DFT results

ωB97X-D3(BJ) gives the gas-phase oxidative addition Rh(EtCp)(CO) + H2S → RhH(EtCp)(SH)(CO) a Hirshfeld charge on the Rh in the product of 0.30 e.

ωB97X-D3(BJ) predicts that vapor-phase SiF2 insertion into a bond of RhH(CO)4 producing Rh(SiHF2)(CO)4 has a Hirshfeld charge on the Rh in the product of 0.14 e and a Hirshfeld charge on the Si in the product of 0.32 e.